Simulation summary

Calculations on orthorhombic FeRuHfSi (space group Imm2, orthorhombic) with r²SCAN yield a highest zone-centre vibration of the computed cell of 324.3 cm⁻¹. Calculations on Hf4PdIn (space group P2/m) with PET-OMat-S (machine-learned potential) yield a highest zone-centre vibration of the computed cell of 185.0 cm⁻¹. With SevenNet-l3i5 (machine-learned potential), we obtain for orthorhombic titanium monotelluride (TiTe) (space group Pnma, orthorhombic) a highest zone-centre vibration of the computed cell of 238.6 cm⁻¹. Calculations on MgTe (space group F-43m) with PET-OMat-S (machine-learned potential) yield a highest zone-centre vibration of the computed cell of 272.3 cm⁻¹. Calculations on CdZn3Te2Se2 (space group Amm2) with HSE06 yield a highest zone-centre vibration of the computed cell of 188.6 cm⁻¹. Calculations on CsKBiF6 (space group P3m1) with HSE06 yield a highest zone-centre vibration of the computed cell of 478.9 cm⁻¹. With r²SCAN, we obtain for ZrGeO4 (space group Cmmm) a highest zone-centre vibration of the computed cell of 805.3 cm⁻¹. With r²SCAN, we obtain for Mg3ZnSi4O12 (space group C2) a highest zone-centre vibration of the computed cell of 1120 cm⁻¹ and an energy of mixing from ZnSiO3 and MgSiO3 in the Ibam structure of -2.020 meV/atom. Calculations on tetragonal iron(III) tantalate (FeTaO₄) (space group I4̄m2, tetragonal) (-3.6% biaxial strain in the (001) plane, other dimensions held) with PET-OMat-S (machine-learned potential) yield a highest zone-centre vibration of the computed cell of 1012 cm⁻¹, an energy relative to the unstrained cell of 53.12 meV/atom and a mean in-plane stress, positive in tension of -20.14 GPa. Calculations on SnSi3Ge4 (space group Pm) with r²SCAN yield a highest zone-centre vibration of the computed cell of 460.4 cm⁻¹ and an energy of mixing from SnGe and SiGe in the Pmna structure of 32.26 meV/atom. With PBEsol, we obtain for FrCs3Pt2H4 (space group Amm2) a highest zone-centre vibration of the computed cell of 1976 cm⁻¹ and an energy of mixing from Fr2PtH2 and Cs2PtH2 in the I4/mmm structure of 0.444 meV/atom. With PET-OMat-S (machine-learned potential), we obtain for tetragonal CoFeCaSi₂ (space group I4̄m2, tetragonal) a highest zone-centre vibration of the computed cell of 406.9 cm⁻¹ and an energy of mixing from CaFe2Si2 and CaCo2Si2 in the I4/mmm structure of -11.68 meV/atom.